Relaxed structures from a DFT study of SiH2I2 adsorbed on Si-terminated IrSi(011) (axes b < a < c) precovered with 19.1 Ir per nm²

They can include metastable forms and reference structures, such as a clean host or a free molecule. Learned potentials proposed many of the starting structures, and made any amorphous part.

A slab (H2I2Ir78Si49), relaxed in rev-vdW-DF2 with the first 48 atoms held:
131
Lattice="13.176 0 0 -5.5698 11.9409 0 0 0 27.5" pbc="T T F"
Si 6.923 2.416 6
Si -0.296 2.818 6
Si 2.237 5.401 6
Si 8.194 5.803 6
Si -2.449 8.386 6
Si 3.507 8.788 6
Si 6.04 11.371 6
Si -1.179 11.774 6
Ir 0.398 0.6 6.788
Ir 4.62 2.107 6.788
Ir 8.888 3.585 6.788
Ir -0.066 5.092 6.788
Ir 4.201 6.571 6.788
Ir 8.423 8.078 6.788
Ir -0.485 9.556 6.788
Ir 3.737 11.063 6.788
Ir 6.696 0.194 7.05
Ir 10.963 1.672 7.05
Ir 2.009 3.179 7.05
Ir 6.277 4.657 7.05
Ir -2.677 6.164 7.05
Ir 1.59 7.643 7.05
Ir 5.812 9.15 7.05
Ir -3.096 10.628 7.05
Si 2.703 0.961 7.837
Si 8.66 1.364 7.837
Si 11.193 3.947 7.837
Si 3.973 4.349 7.837
Si 6.506 6.932 7.837
Si -0.713 7.334 7.837
Si 1.82 9.917 7.837
Si 7.777 10.319 7.837
Si 12.434 0.724 8.916
Si 5.215 1.126 8.916
Si 7.747 3.709 8.916
Si 0.528 4.111 8.916
Si 3.061 6.694 8.916
Si 9.018 7.096 8.916
Si -1.625 9.68 8.916
Si 4.331 10.082 8.916
Ir 10.131 0.415 9.704
Ir 1.222 1.894 9.704
Ir 5.444 3.401 9.704
Ir 9.712 4.879 9.704
Ir 0.758 6.386 9.704
Ir 5.025 7.864 9.704
Ir -3.929 9.371 9.704
Ir 0.339 10.849 9.704
Ir 7.536 1.529 9.916
Ir 7.105 5.956 9.944
Ir -1.851 7.498 9.911
Ir -1.37 3.004 10.025
Ir 2.868 4.516 9.988
Ir 2.432 8.963 10.027
Ir -2.268 11.91 9.97
Ir 6.665 10.466 10.051
Si 3.533 2.262 10.734
Si -1.244 5.344 10.731
Si 2.596 11.28 10.698
Si 9.492 2.674 10.766
Si 4.864 5.637 10.776
Si 0.098 8.623 10.81
Si -4.486 11.566 10.813
Si 7.323 8.222 10.854
Si 0.077 1.985 11.803
Si 6.069 2.551 11.822
Si 8.606 5.095 11.752
Si 1.327 5.378 11.798
Si 3.942 7.981 11.819
Si -0.81 10.977 11.797
Si 5.126 11.31 11.823
Si -3.307 8.57 11.885
Ir 6.738 0.308 12.49
Ir 10.881 1.638 12.546
Ir 2.071 3.191 12.535
Ir -2.572 6.392 12.624
Ir 1.527 7.619 12.577
Ir -0.615 4.177 12.671
Ir 6.324 4.848 12.671
Ir 3.144 10.132 12.701
Ir 4.225 1.387 12.841
Ir 8.259 2.767 12.772
Ir 3.583 5.763 12.787
Ir 5.864 9.216 12.764
Ir -3.051 10.82 12.846
Ir 7.398 11.725 12.806
Ir -1.069 8.819 12.915
Ir 8.028 7.369 12.966
Si 8.875 0.546 13.629
Si 4.38 3.613 13.673
Si -0.423 6.535 13.686
Si 1.992 1.037 13.766
Si 8.171 9.594 13.797
Si 1.126 9.62 13.938
Si 10.627 3.606 13.957
Si 5.852 6.879 13.955
Ir 8.792 4.974 14.139
Ir -0.61 11.165 14.325
Ir -0.104 2.073 14.395
Ir 3.78 8.04 14.372
Ir 10.977 0.484 15.008
Ir 6.265 1.551 14.976
Ir 1.752 6.376 15.014
Ir 2.088 3.811 15.129
Ir -2.694 8.033 15.243
Ir 3.47 10.613 15.25
Ir 6.465 4.165 15.329
Ir -0.299 4.623 15.255
Ir 5.844 9.774 15.432
Ir 4.177 5.482 15.478
Ir -2.979 10.806 15.608
Ir 7.709 11.533 15.555
Ir 8.67 1.342 15.857
Ir 4.296 2.893 15.92
Ir 8.215 6.573 15.947
Ir 2.029 1.416 16.016
Ir -0.482 7.121 16.019
Ir 1.633 8.787 16.006
Ir 10.922 2.837 16.067
Ir 10.583 5.492 16.083
Ir 8.31 9.119 16.065
Ir 5.874 7.36 16.199
Ir 1.254 11.33 16.261
Ir -0.826 9.63 16.428
Ir 4.416 0.371 16.596
Ir 8.608 3.938 16.575
H 4.997 4.168 18.494
I 8.083 3.161 19.1
I 4.497 0.975 19.221
Si 5.595 3.223 19.473
H 5.431 3.561 20.914

A slab (H2I2Ir78Si49), relaxed in rev-vdW-DF2 with the first 48 atoms held:
131
Lattice="13.176 0 0 -5.5698 11.9409 0 0 0 27.5" pbc="T T F"
Si 6.923 2.416 6
Si -0.296 2.818 6
Si 2.237 5.401 6
Si 8.194 5.803 6
Si -2.449 8.386 6
Si 3.507 8.788 6
Si 6.04 11.371 6
Si -1.179 11.774 6
Ir 0.398 0.6 6.788
Ir 4.62 2.107 6.788
Ir 8.888 3.585 6.788
Ir -0.066 5.092 6.788
Ir 4.201 6.571 6.788
Ir 8.423 8.078 6.788
Ir -0.485 9.556 6.788
Ir 3.737 11.063 6.788
Ir 6.696 0.194 7.05
Ir 10.963 1.672 7.05
Ir 2.009 3.179 7.05
Ir 6.277 4.657 7.05
Ir -2.677 6.164 7.05
Ir 1.59 7.643 7.05
Ir 5.812 9.15 7.05
Ir -3.096 10.628 7.05
Si 2.703 0.961 7.837
Si 8.66 1.364 7.837
Si 11.193 3.947 7.837
Si 3.973 4.349 7.837
Si 6.506 6.932 7.837
Si -0.713 7.334 7.837
Si 1.82 9.917 7.837
Si 7.777 10.319 7.837
Si 12.434 0.724 8.916
Si 5.215 1.126 8.916
Si 7.747 3.709 8.916
Si 0.528 4.111 8.916
Si 3.061 6.694 8.916
Si 9.018 7.096 8.916
Si -1.625 9.68 8.916
Si 4.331 10.082 8.916
Ir 10.131 0.415 9.704
Ir 1.222 1.894 9.704
Ir 5.444 3.401 9.704
Ir 9.712 4.879 9.704
Ir 0.758 6.386 9.704
Ir 5.025 7.864 9.704
Ir -3.929 9.371 9.704
Ir 0.339 10.849 9.704
Ir 7.523 1.526 9.912
Ir -1.84 7.499 9.903
Ir -2.268 11.925 9.946
Ir -1.372 2.989 10.019
Ir 2.863 4.498 10.044
Ir 7.113 5.955 9.973
Ir 2.436 8.974 10.018
Ir 6.67 10.482 10.004
Si -1.208 5.31 10.686
Si 2.562 11.31 10.725
Si 3.52 2.251 10.842
Si 9.473 2.655 10.806
Si 4.88 5.611 10.801
Si 7.329 8.242 10.763
Si 0.114 8.643 10.755
Si -4.503 11.598 10.789
Si 0.13 1.99 11.818
Si 8.568 5.008 11.796
Si 1.317 5.329 11.814
Si 3.892 7.954 11.804
Si -3.308 8.533 11.831
Si -0.775 11.058 11.754
Si 5.137 11.333 11.804
Si 6.071 2.577 11.879
Ir -2.617 6.299 12.464
Ir 1.503 7.601 12.516
Ir 6.798 0.406 12.621
Ir 10.896 1.644 12.567
Ir 5.875 9.166 12.604
Ir 2.056 3.227 12.74
Ir -0.651 4.15 12.674
Ir 3.183 10.139 12.665
Ir -3.045 10.809 12.696
Ir 6.296 4.844 12.759
Ir 3.57 5.743 12.79
Ir -1.102 8.751 12.772
Ir 7.395 11.721 12.807
Ir 4.224 1.393 12.946
Ir 8.291 2.84 12.896
Ir 8.035 7.339 12.853
Si -0.512 6.505 13.6
Si 8.944 0.56 13.672
Si 4.358 3.618 13.773
Si 5.838 6.965 13.834
Si 8.176 9.556 13.759
Si 2.038 0.927 13.927
Si 1.219 9.569 13.91
Si 10.57 3.607 13.979
Ir -0.59 10.964 14.156
Ir 8.845 5.13 14.287
Ir -0.046 2.071 14.387
Ir 3.731 8.023 14.363
Ir 11.114 0.394 14.999
Ir 1.58 6.448 14.972
Ir -3.143 7.543 15.023
Ir 6.637 2.062 15.245
Ir -0.402 4.66 15.242
Ir 5.896 9.773 15.224
Ir 3.499 10.574 15.23
Ir 1.986 3.815 15.406
Ir -2.914 10.159 15.358
Ir 6.352 4.778 15.508
Ir 3.874 5.566 15.534
Ir -5.212 11.454 15.49
Ir -0.709 7.339 15.808
Ir 4.447 0.602 15.986
Ir 8.867 1.135 15.995
Ir 4.44 3.141 16.046
Ir 1.552 8.805 16.016
Ir 10.982 2.771 16.055
Ir 5.809 7.372 16.093
Ir 8.117 8.885 16.055
Ir 1.226 11.435 16.099
Ir 2.084 1.393 16.169
Ir 8.489 3.635 16.403
Ir 10.553 5.356 16.411
Ir 8.145 6.341 16.38
Ir -0.758 9.908 16.585
H 0.916 6.802 18.535
I -1.894 5.066 18.945
I -1.303 9.193 19.085
Si -0.271 6.923 19.421
H 0.017 6.795 20.879

A slab (H2I2Ir78Si49), relaxed in rev-vdW-DF2 with the first 48 atoms held:
131
Lattice="13.176 0 0 -5.5698 11.9409 0 0 0 27.5" pbc="T T F"
Si 6.923 2.416 6
Si -0.296 2.818 6
Si 2.237 5.401 6
Si 8.194 5.803 6
Si -2.449 8.386 6
Si 3.507 8.788 6
Si 6.04 11.371 6
Si -1.179 11.774 6
Ir 0.398 0.6 6.788
Ir 4.62 2.107 6.788
Ir 8.888 3.585 6.788
Ir -0.066 5.092 6.788
Ir 4.201 6.571 6.788
Ir 8.423 8.078 6.788
Ir -0.485 9.556 6.788
Ir 3.737 11.063 6.788
Ir 6.696 0.194 7.05
Ir 10.963 1.672 7.05
Ir 2.009 3.179 7.05
Ir 6.277 4.657 7.05
Ir -2.677 6.164 7.05
Ir 1.59 7.643 7.05
Ir 5.812 9.15 7.05
Ir -3.096 10.628 7.05
Si 2.703 0.961 7.837
Si 8.66 1.364 7.837
Si 11.193 3.947 7.837
Si 3.973 4.349 7.837
Si 6.506 6.932 7.837
Si -0.713 7.334 7.837
Si 1.82 9.917 7.837
Si 7.777 10.319 7.837
Si 12.434 0.724 8.916
Si 5.215 1.126 8.916
Si 7.747 3.709 8.916
Si 0.528 4.111 8.916
Si 3.061 6.694 8.916
Si 9.018 7.096 8.916
Si -1.625 9.68 8.916
Si 4.331 10.082 8.916
Ir 10.131 0.415 9.704
Ir 1.222 1.894 9.704
Ir 5.444 3.401 9.704
Ir 9.712 4.879 9.704
Ir 0.758 6.386 9.704
Ir 5.025 7.864 9.704
Ir -3.929 9.371 9.704
Ir 0.339 10.849 9.704
Ir 7.527 1.528 9.915
Ir -1.84 7.504 9.897
Ir -1.375 2.989 10.018
Ir 2.868 4.504 10.03
Ir 7.112 5.962 9.973
Ir 2.437 8.975 10.013
Ir 6.67 10.481 10.018
Ir -2.269 11.913 9.953
Si -1.209 5.313 10.674
Si 2.563 11.311 10.727
Si 3.529 2.25 10.809
Si 9.475 2.658 10.811
Si 4.88 5.617 10.798
Si 7.327 8.25 10.785
Si 0.104 8.649 10.764
Si -4.492 11.582 10.814
Si 0.115 1.99 11.811
Si 8.571 5.027 11.789
Si 1.321 5.339 11.805
Si 3.915 7.965 11.803
Si -3.293 8.575 11.847
Si -0.768 11.052 11.781
Si 5.143 11.34 11.818
Si 6.092 2.587 11.874
Ir -2.603 6.323 12.45
Ir 1.509 7.609 12.496
Ir 6.803 0.401 12.624
Ir 10.894 1.652 12.574
Ir 2.072 3.224 12.677
Ir -0.644 4.152 12.655
Ir 5.896 9.201 12.665
Ir 3.18 10.133 12.665
Ir 6.302 4.865 12.75
Ir 3.57 5.746 12.786
Ir -1.084 8.77 12.817
Ir -3.028 10.826 12.799
Ir 7.421 11.745 12.839
Ir 4.248 1.409 12.896
Ir 8.289 2.856 12.896
Ir 8.055 7.346 12.867
Si -0.487 6.49 13.57
Si 8.925 0.573 13.695
Si 8.191 9.589 13.749
Si 2.027 1.021 13.822
Si 4.369 3.624 13.751
Si 5.869 6.98 13.857
Si 1.195 9.568 13.896
Si 10.609 3.601 14.005
Ir -0.573 11.008 14.213
Ir 8.877 5.121 14.268
Ir 3.747 8.007 14.339
Ir -0.065 2.069 14.41
Ir 1.599 6.421 14.946
Ir 11.078 0.403 15.002
Ir -3.1 7.485 14.996
Ir -0.409 4.652 15.238
Ir 3.495 10.549 15.21
Ir 6.641 2.028 15.286
Ir 1.977 3.789 15.347
Ir 5.885 9.737 15.348
Ir 6.358 4.752 15.486
Ir 3.886 5.544 15.533
Ir -2.913 10.69 15.538
Ir 7.811 11.444 15.591
Ir -0.705 7.322 15.774
Ir 8.859 1.114 16.043
Ir 4.405 3.094 16.014
Ir 1.566 8.76 15.989
Ir 8.294 8.963 15.985
Ir 4.577 0.586 16.135
Ir 2.121 1.331 16.085
Ir 10.979 2.75 16.083
Ir 5.815 7.332 16.123
Ir 1.28 11.342 16.193
Ir 8.162 6.375 16.342
Ir 8.49 3.63 16.383
Ir 10.555 5.34 16.429
Ir -0.772 9.844 16.593
H 0.927 6.615 18.489
I -1.958 5.05 18.965
I -1.11 9.137 19.132
Si -0.216 6.809 19.42
H 0.109 6.643 20.866

A slab (H2I2Ir78Si49), relaxed in rev-vdW-DF2 with the first 48 atoms held:
131
Lattice="13.176 0 0 -5.5698 11.9409 0 0 0 27.5" pbc="T T F"
Si 6.923 2.416 6
Si -0.296 2.818 6
Si 2.237 5.401 6
Si 8.194 5.803 6
Si -2.449 8.386 6
Si 3.507 8.788 6
Si 6.04 11.371 6
Si -1.179 11.774 6
Ir 0.398 0.6 6.788
Ir 4.62 2.107 6.788
Ir 8.888 3.585 6.788
Ir -0.066 5.092 6.788
Ir 4.201 6.571 6.788
Ir 8.423 8.078 6.788
Ir -0.485 9.556 6.788
Ir 3.737 11.063 6.788
Ir 6.696 0.194 7.05
Ir 10.963 1.672 7.05
Ir 2.009 3.179 7.05
Ir 6.277 4.657 7.05
Ir -2.677 6.164 7.05
Ir 1.59 7.643 7.05
Ir 5.812 9.15 7.05
Ir -3.096 10.628 7.05
Si 2.703 0.961 7.837
Si 8.66 1.364 7.837
Si 11.193 3.947 7.837
Si 3.973 4.349 7.837
Si 6.506 6.932 7.837
Si -0.713 7.334 7.837
Si 1.82 9.917 7.837
Si 7.777 10.319 7.837
Si 12.434 0.724 8.916
Si 5.215 1.126 8.916
Si 7.747 3.709 8.916
Si 0.528 4.111 8.916
Si 3.061 6.694 8.916
Si 9.018 7.096 8.916
Si -1.625 9.68 8.916
Si 4.331 10.082 8.916
Ir 10.131 0.415 9.704
Ir 1.222 1.894 9.704
Ir 5.444 3.401 9.704
Ir 9.712 4.879 9.704
Ir 0.758 6.386 9.704
Ir 5.025 7.864 9.704
Ir -3.929 9.371 9.704
Ir 0.339 10.849 9.704
Ir 7.532 1.529 9.905
Ir 7.105 5.955 9.945
Ir -1.85 7.497 9.913
Ir -1.365 3.005 10.017
Ir 2.867 4.512 10.01
Ir 2.431 8.96 10.02
Ir 6.667 10.469 10.046
Ir -2.26 11.927 9.972
Si 9.492 2.673 10.749
Si -1.242 5.341 10.726
Si 2.593 11.282 10.689
Si 3.525 2.272 10.773
Si 4.872 5.628 10.787
Si 7.326 8.22 10.843
Si 0.1 8.628 10.808
Si -4.49 11.582 10.801
Si 0.097 1.989 11.805
Si 6.064 2.567 11.832
Si 8.603 5.093 11.755
Si 1.334 5.366 11.807
Si 3.931 7.966 11.816
Si -0.803 10.986 11.797
Si 5.12 11.302 11.815
Si -3.298 8.551 11.879
Ir 6.757 0.334 12.47
Ir 10.88 1.631 12.515
Ir 2.077 3.206 12.624
Ir -2.576 6.375 12.628
Ir 1.522 7.618 12.57
Ir -0.62 4.171 12.666
Ir 6.334 4.847 12.697
Ir 5.864 9.199 12.739
Ir 3.156 10.125 12.674
Ir 8.272 2.783 12.758
Ir 3.597 5.755 12.803
Ir -3.071 10.823 12.764
Ir 7.376 11.717 12.788
Ir 4.237 1.379 12.868
Ir 8.036 7.367 12.949
Ir -1.082 8.814 12.898
Si 8.86 0.547 13.608
Si -0.434 6.536 13.679
Si 2.033 1.002 13.837
Si 4.387 3.6 13.765
Si 8.163 9.596 13.769
Si 10.587 3.596 13.903
Si 5.838 6.909 13.907
Si 1.206 9.58 13.985
Ir 8.775 4.985 14.162
Ir -0.526 11.097 14.286
Ir -0.08 2.052 14.365
Ir 3.752 8.039 14.386
Ir 10.948 0.478 14.976
Ir 6.226 1.587 15.026
Ir 1.728 6.371 14.998
Ir 2.065 3.801 15.245
Ir -0.325 4.605 15.232
Ir -2.734 8.027 15.249
Ir 3.401 10.629 15.24
Ir 6.434 4.24 15.362
Ir 5.782 9.769 15.407
Ir 4.118 5.477 15.502
Ir -3.025 10.745 15.508
Ir 7.669 11.528 15.53
Ir 8.651 1.367 15.817
Ir 10.905 2.835 16.013
Ir 8.252 6.57 15.988
Ir -0.509 7.107 16.009
Ir 8.242 9.106 16.038
Ir 1.99 1.396 16.098
Ir 4.297 2.917 16.054
Ir 10.594 5.462 16.119
Ir 1.606 8.742 16.064
Ir 5.88 7.332 16.154
Ir 4.335 0.374 16.377
Ir -0.884 9.61 16.407
Ir 1.171 11.319 16.391
Ir 8.597 3.923 16.586
H 5.356 1.724 18.518
I 1.995 11.334 18.941
I 8.066 3.547 19.165
Si 6.506 1.599 19.473
H 6.186 1.588 20.93

A slab (H2I2Ir78Si49), relaxed in rev-vdW-DF2 with the first 48 atoms held:
131
Lattice="13.176 0 0 -5.5698 11.9409 0 0 0 27.5" pbc="T T F"
Si 6.923 2.416 6
Si -0.296 2.818 6
Si 2.237 5.401 6
Si 8.194 5.803 6
Si -2.449 8.386 6
Si 3.507 8.788 6
Si 6.04 11.371 6
Si -1.179 11.774 6
Ir 0.398 0.6 6.788
Ir 4.62 2.107 6.788
Ir 8.888 3.585 6.788
Ir -0.066 5.092 6.788
Ir 4.201 6.571 6.788
Ir 8.423 8.078 6.788
Ir -0.485 9.556 6.788
Ir 3.737 11.063 6.788
Ir 6.696 0.194 7.05
Ir 10.963 1.672 7.05
Ir 2.009 3.179 7.05
Ir 6.277 4.657 7.05
Ir -2.677 6.164 7.05
Ir 1.59 7.643 7.05
Ir 5.812 9.15 7.05
Ir -3.096 10.628 7.05
Si 2.703 0.961 7.837
Si 8.66 1.364 7.837
Si 11.193 3.947 7.837
Si 3.973 4.349 7.837
Si 6.506 6.932 7.837
Si -0.713 7.334 7.837
Si 1.82 9.917 7.837
Si 7.777 10.319 7.837
Si 12.434 0.724 8.916
Si 5.215 1.126 8.916
Si 7.747 3.709 8.916
Si 0.528 4.111 8.916
Si 3.061 6.694 8.916
Si 9.018 7.096 8.916
Si -1.625 9.68 8.916
Si 4.331 10.082 8.916
Ir 10.131 0.415 9.704
Ir 1.222 1.894 9.704
Ir 5.444 3.401 9.704
Ir 9.712 4.879 9.704
Ir 0.758 6.386 9.704
Ir 5.025 7.864 9.704
Ir -3.929 9.371 9.704
Ir 0.339 10.849 9.704
Ir 7.531 1.535 9.911
Ir 7.104 5.947 9.948
Ir -1.844 7.503 9.916
Ir -2.274 11.915 9.949
Ir -1.366 3.009 10.03
Ir 2.868 4.506 10.026
Ir 2.437 8.979 10.028
Ir 6.67 10.473 10.012
Si -1.238 5.341 10.738
Si 2.574 11.313 10.723
Si 3.528 2.251 10.822
Si 9.495 2.665 10.786
Si 4.876 5.622 10.81
Si 7.332 8.225 10.818
Si 0.118 8.635 10.787
Si -4.508 11.592 10.817
Si 0.125 2.023 11.814
Si 8.604 5.079 11.762
Si 1.335 5.381 11.823
Si 3.929 7.989 11.814
Si -0.788 11.04 11.754
Si 5.154 11.36 11.82
Si 6.076 2.601 11.862
Si -3.295 8.568 11.863
Ir 6.796 0.39 12.569
Ir 10.908 1.666 12.574
Ir -2.58 6.365 12.606
Ir 1.529 7.638 12.568
Ir 2.085 3.253 12.677
Ir -0.628 4.184 12.694
Ir 5.892 9.23 12.668
Ir 3.188 10.155 12.675
Ir 8.27 2.814 12.817
Ir 6.338 4.891 12.762
Ir 3.611 5.781 12.827
Ir -1.103 8.795 12.826
Ir -3.042 10.855 12.771
Ir 4.256 1.435 12.934
Ir 8.056 7.407 12.923
Ir 7.432 11.766 12.86
Si 8.89 0.61 13.701
Si -0.472 6.589 13.707
Si 4.412 3.654 13.772
Si 8.21 9.616 13.784
Si 2.065 1.027 13.902
Si 5.868 6.999 13.898
Si 10.593 3.607 14.012
Si 1.241 9.61 13.963
Ir -0.566 11.04 14.149
Ir 8.797 5.045 14.162
Ir 0.001 2.119 14.39
Ir 3.8 8.083 14.373
Ir 11.076 0.496 14.998
Ir 1.699 6.482 15.011
Ir -0.27 4.682 15.229
Ir 3.537 10.635 15.222
Ir 6.706 2.121 15.272
Ir 2.139 3.882 15.304
Ir -2.669 8.077 15.28
Ir 5.95 9.839 15.298
Ir 6.444 4.893 15.494
Ir -2.933 10.877 15.509
Ir 4.002 5.652 15.617
Ir -5.374 11.63 15.65
Ir 8.882 1.218 16.036
Ir 4.536 3.188 16.048
Ir 4.587 0.659 16.076
Ir 11.089 2.849 16.108
Ir 10.618 5.439 16.097
Ir 8.38 6.643 16.057
Ir -0.489 7.197 16.066
Ir 1.659 8.834 16.067
Ir 8.345 9.168 16.063
Ir 1.241 11.393 16.088
Ir 2.158 1.505 16.156
Ir 5.952 7.463 16.154
Ir -0.808 9.748 16.395
Ir 8.574 3.82 16.488
H 9.506 0.377 18.561
I -0.878 2.047 18.688
I 8.456 3.405 19.122
Si 10.024 1.467 19.439
H 10.041 1.173 20.899
